r²SCAN+rVV10 predicts that strontium lanthanum indium arsenide (Sr₂LaIn₅As₆) [P3m1] has a magnetic moment of 0.0 μB per atom.
r²SCAN+U gives Ni31FeO32 [Pm-3m] a magnetic moment of 0.0 μB per atom.
r²SCAN predicts that Th3Pd3Sb4 [I-43d] has a magnetic moment of 0.0 μB per atom.
r²SCAN predicts that MoSn₁₆Ge₁₅Si₃₁As [P1] has a magnetic moment of 0.0 μB per atom.
r²SCAN gives Cr₂B₂P [C2/m] a magnetic moment of 0.0 μB per atom.
r²SCAN+D4 gives Lu4Hf3Se12 [C2/m] a magnetic moment of 0.0 μB per atom.
r²SCAN predicts that intermetallic Fe₄Ni₃Pt₂ [I4/mmm] (remark: the magnetic order is undecided) has a magnetic moment of 1.6 μB per atom.
r²SCAN+rVV10 predicts that Ge₂Si₃ [P4₁2₁2] has a magnetic moment of 0.0 μB per atom.
PBEsol predicts that CaY₄AgAlBi [Fmmm] has a magnetic moment of 0.0 μB per atom.
r²SCAN+rVV10 gives silver sulfide (AgS) [Cmcm] a magnetic moment of 0.0 μB per atom.
r²SCAN predicts that M-fergusonite LuNbO₄ has a magnetic moment of 0.0 μB per atom.
r²SCAN predicts that Ni₁₀Zn₈GeAs₂ [P3̄m1] has a magnetic moment of 0.0 μB per atom.
r²SCAN predicts that Ir2Sn2Sb [P63/mmc] has a magnetic moment of 0.0 μB per atom.
r²SCANh predicts that calcium beryllium nitride (Ca₂Be₁₃N₁₀) [C2] has a magnetic moment of 0.0 μB per atom.
r²SCAN+rVV10 predicts that indium selenide (In₃Se₄) [P3̄m1] has a magnetic moment of 0.0 μB per atom.
r²SCAN predicts that AlSiO₃ [P3̄1m] has a magnetic moment of 0.0 μB per atom.
r²SCAN gives CaLaZn(PO₄)F₄ [C2] a magnetic moment of 0.0 μB per atom.
r²SCAN predicts that intermetallic Pt₇Sn₃ [C2/m] has a magnetic moment of 0.0 μB per atom.
r²SCAN+rVV10 gives potassium yttrium zinc telluride (KYZnTe₃) [Cmcm] a magnetic moment of 0.0 μB per atom.
r²SCAN predicts that CaBiMgTaO₆ [P2₁] has a magnetic moment of 0.0 μB per atom.
r²SCAN predicts that Ti₂Ge₃Si [Pmma] has a magnetic moment of 0.0 μB per atom.
r²SCAN gives intermetallic Y₁₀Ir₃Pd₂₇ [I4/m] a magnetic moment of 0.0 μB per atom.
r²SCAN predicts that potassium iron antimonide (KFe₁₂Sb₆) [P3̄1m] has a magnetic moment of 1.6 μB per atom.
r²SCAN predicts that PbHf2O5 [P21/c] has a magnetic moment of 0.0 μB per atom.
r²SCAN+rVV10 gives TcAs23Te24Se24 [P1] a magnetic moment of 0.0 μB per atom.
r²SCAN gives potassium carbide (KC₈) [Fddd] a magnetic moment of 0.0 μB per atom.
r²SCAN+D4 predicts that (As₄SeS₂)(As₄S₃)₂ [P1̄] has a magnetic moment of 0.0 μB per atom.
r²SCAN gives barium strontium titanium oxide (Ba₃SrTi₄O₁₂) [I4mm] a magnetic moment of 0.0 μB per atom.
r²SCAN gives TaSiP [P4/nmm] a magnetic moment of 0.0 μB per atom.
r²SCAN gives Rb2CuZn2Ga2AlS8 [Cc] a magnetic moment of 0.0 μB per atom.
r²SCAN predicts that zirconium titanium oxide (ZrTi₁₁O₂₄) [Cm] has a magnetic moment of 0.0 μB per atom.
r²SCAN+rVV10 gives samarium silver telluride (SmAgTe₂) [P2₁/c] (remark: 4f moments left out) a magnetic moment of 0.0 μB per atom.